At the harmonic transition-state theory on RPBE//rev-vdW-DF2 level, the reaction Hf(NH2)Cp2Cl* → Hf(HCl)Cp2(NH)* on Hf/N-terminated HfN(100) (remark: the barrier may be far too high, as the path may not begin at the reactant's lowest pose; the path's real top is probably higher; probably too high; only an estimate, as no saddle converged; a reactant or product has no intact minimum) shows a log10 of the forward rate constant in s⁻¹ (200 °C) of -16.9, a log10 of the forward rate constant in s⁻¹ (300 °C) of -11.2 and a log10 of the forward rate constant in s⁻¹ (400 °C) of -7.2.
At the harmonic transition-state theory on rev-vdW-DF2 level, cyclo[CCHCHCHCHCH]* + O* → cyclo[CCCHCHCHCH]* + OH* on Ir(100) (remark: this method missed its lab check on barriers; the barrier may be too low, as DFT didn't follow the whole path) shows a log10 of the forward rate constant in s⁻¹ (200 °C, per site at unit coverages) of 5.7, a log10 of the forward rate constant in s⁻¹ (300 °C, per site at unit coverages) of 7.0, a log10 of the forward rate constant in s⁻¹ (400 °C, per site at unit coverages) of 7.9 and a log10 of the backward rate constant in s⁻¹ (300 °C, per site at unit coverages) of 4.1.
At the harmonic transition-state theory on optB88-vdW//rev-vdW-DF2 level, the elementary step *Al(acac)Cl → *Al(acac) + *Cl on the Al/Ru termination of RuAl(110) (acac: acetylacetonate) (remark: the same calculation in rev-vdW-DF2 missed its lab check on barriers) shows a log10 of the forward rate constant in s⁻¹ (200 °C) of 9.7, a log10 of the forward rate constant in s⁻¹ (300 °C) of 10.7, a log10 of the forward rate constant in s⁻¹ (400 °C) of 11.4 and a log10 of the backward rate constant in s⁻¹ (300 °C, per site at unit coverages) of 12.8.
According to harmonic transition-state theory on rev-vdW-DF2, the dissociation of SiHCl3* into SiHCl2* and Cl* on the Si-terminated (112) surface of tetragonal MoSi2 precovered with 8.1 Cl atoms/nm² (supercell area of 1.24 nm²) (remark: this method missed its lab check on clean surfaces' barriers; the surface itself rearranges; the layer has a lower arrangement that the search missed; the layer rearranges into a higher form than its reference, and a lower one may exist; may include a further rebuilding of the surface) has a log10 of the forward rate constant in s⁻¹ (200 °C) of -17.0, a log10 of the forward rate constant in s⁻¹ (300 °C) of -12.0 and a log10 of the forward rate constant in s⁻¹ (400 °C) of -8.4.
At the harmonic transition-state theory on optB88-vdW//rev-vdW-DF2 level, Br atom transfer from adsorbed MoBr2 to the Si-terminated Mo5Si3(110) surface, leaving MoBr* (remark: the same calculation in rev-vdW-DF2 missed its lab check on barriers) shows a log10 of the forward rate constant in s⁻¹ (200 °C) of -1.6, a log10 of the forward rate constant in s⁻¹ (300 °C) of 0.9, a log10 of the forward rate constant in s⁻¹ (400 °C) of 2.7 and a log10 of the backward rate constant in s⁻¹ (300 °C, per site at unit coverages) of 4.8.
According to harmonic transition-state theory on RPBE//rev-vdW-DF2, AlH3I* → AlH3* + I*, Al/Cu-terminated θ-CuAl2(101) has a log10 of the forward rate constant in s⁻¹ (200 °C) of 10.1, a log10 of the forward rate constant in s⁻¹ (300 °C) of 10.5, a log10 of the forward rate constant in s⁻¹ (400 °C) of 10.7 and a log10 of the backward rate constant in s⁻¹ (300 °C, per site at unit coverages) of 8.1.
At the harmonic transition-state theory on rev-vdW-DF2 level, bromine transfer from SiBrI2* to the Sc/Si-terminated ScSi(010) surface (c < a < b axis convention) to give SiI2* and Br* (remark: this method missed its lab check on barriers; the saddle is mainly another motion than the bond's breaking; a reactant or product has no intact minimum; further bonds break past the saddle) shows a log10 of the forward rate constant in s⁻¹ (200 °C) of 12.2, a log10 of the forward rate constant in s⁻¹ (300 °C) of 12.2 and a log10 of the forward rate constant in s⁻¹ (400 °C) of 12.2.
According to harmonic transition-state theory on optB88-vdW//rev-vdW-DF2, H2O* → OH* + H* on Mo(110) precovered with 1.7 C6H6/nm² (supercell area of 1.75 nm²) (remark: the same calculation in rev-vdW-DF2 missed its lab check on clean surfaces' barriers) has a log10 of the forward rate constant in s⁻¹ (200 °C) of 9.5, a log10 of the forward rate constant in s⁻¹ (300 °C) of 10.0, a log10 of the forward rate constant in s⁻¹ (400 °C) of 10.4 and a log10 of the backward rate constant in s⁻¹ (300 °C, per site at unit coverages) of -2.0.
According to harmonic transition-state theory on r²SCAN+rVV10//rev-vdW-DF2, the splitting of surface-bound SiHCH3 into surface-bound CH3 and SiH on the Si-terminated (210) face of HfSi (b shortest, a longest) (remark: the same calculation in rev-vdW-DF2 missed its lab check on barriers) has a log10 of the forward rate constant in s⁻¹ (200 °C) of 1.5, a log10 of the forward rate constant in s⁻¹ (300 °C) of 3.5, a log10 of the forward rate constant in s⁻¹ (400 °C) of 4.9 and a log10 of the backward rate constant in s⁻¹ (300 °C, per site at unit coverages) of 11.6.
According to harmonic transition-state theory on RPBE//rev-vdW-DF2, the reaction Al(hfac)I2* → Al(hfac)I* + I* on Al/Cu-terminated η2-CuAl(001) (axes b < c < a) (hfac: hexafluoroacetylacetonate) has a log10 of the forward rate constant in s⁻¹ (200 °C) of 12.1, a log10 of the forward rate constant in s⁻¹ (300 °C) of 12.2, a log10 of the forward rate constant in s⁻¹ (400 °C) of 12.2, a log10 of the backward rate constant in s⁻¹ (300 °C, per site at unit coverages) of 3.7 and a log10 of the reaction probability per collision from the gas (300 °C) of -0.5.
At the harmonic transition-state theory on RPBE//rev-vdW-DF2 level, Si3H8* ⟶ SiH3SiHSiH3* + H* on a 3.4 nm⁻² EtCp-precovered, Si-terminated CoSi2(111) surface (supercell area of 1.49 nm²) (remark: the layer has a lower arrangement that the search missed; the reactant is unbound in this method, so this means little) shows a log10 of the forward rate constant in s⁻¹ (200 °C) of -22.0, a log10 of the forward rate constant in s⁻¹ (300 °C) of -16.3 and a log10 of the forward rate constant in s⁻¹ (400 °C) of -12.3.
According to harmonic transition-state theory on RPBE//rev-vdW-DF2, the reaction cyclo[CH2CH2CH2CHCHCH]* → chd* + H* on Si/Ti-terminated C54-TiSi2(131) (axes a < b < c) (chd: 1,3-cyclohexadiene) has a log10 of the forward rate constant in s⁻¹ (200 °C) of 7.3, a log10 of the forward rate constant in s⁻¹ (300 °C) of 8.2, a log10 of the forward rate constant in s⁻¹ (400 °C) of 8.9 and a log10 of the backward rate constant in s⁻¹ (300 °C, per site at unit coverages) of 10.0.
According to harmonic transition-state theory on rev-vdW-DF2, the dissociation step *RuCl2(CO)3 → *RuCl2(CO)2 + *CO on Zn/Ru(0001) with 15.7 Zn atoms per nm² already on the surface (supercell area of 1.02 nm²) (remark: this method missed its lab check on clean surfaces' barriers; it may split as it lands; may be too fast, as any rise to the separated fragments isn't counted) has a log10 of the forward rate constant in s⁻¹ (200 °C) of 1.2, a log10 of the forward rate constant in s⁻¹ (300 °C) of 3.3 and a log10 of the forward rate constant in s⁻¹ (400 °C) of 4.8.
At the harmonic transition-state theory on r²SCAN+rVV10//rev-vdW-DF2 level, the decomposition of surface-bound CH3N(CH2)NH to surface-bound CH3N(CH)NH and hydrogen adatom on Pt(111) (remark: the same calculation in rev-vdW-DF2 missed its lab check on barriers) shows a log10 of the forward rate constant in s⁻¹ (200 °C) of 7.5, a log10 of the forward rate constant in s⁻¹ (300 °C) of 8.8, a log10 of the forward rate constant in s⁻¹ (400 °C) of 9.7 and a log10 of the backward rate constant in s⁻¹ (300 °C, per site at unit coverages) of 6.3.
At the harmonic transition-state theory on rev-vdW-DF2 level, the reaction ScCp2Cl* → Sc(cyclo[CCHCHCHCH])CpCl* + H* on Al/Sc-terminated Al3Sc(111) precovered with 3.4 CH3CH(CH2)CH3 per nm² (2.03 nm² cell) (remark: this method missed its lab check on clean surfaces' barriers; may be too fast, as any rise to the separated fragments isn't counted) shows a log10 of the forward rate constant in s⁻¹ (200 °C) of -3.3, a log10 of the forward rate constant in s⁻¹ (300 °C) of -0.7, a log10 of the forward rate constant in s⁻¹ (400 °C) of 1.2 and a log10 of the reaction probability per collision from the gas (300 °C, if the layer doesn't block it) of -14.1.
At the harmonic transition-state theory on RPBE//rev-vdW-DF2 level, the reaction SiH3Cl* → SiH3* + Cl* on Si-terminated IrSi(011) (axes b < a < c) precovered with 8.9 Cl per nm² (1.57 nm² cell) (remark: the layer rearranges into a higher form than its reference, and a lower one may exist; the reactant is unbound in this method, so this means little) shows a log10 of the forward rate constant in s⁻¹ (200 °C) of -17.2, a log10 of the forward rate constant in s⁻¹ (300 °C) of -12.2 and a log10 of the forward rate constant in s⁻¹ (400 °C) of -8.6.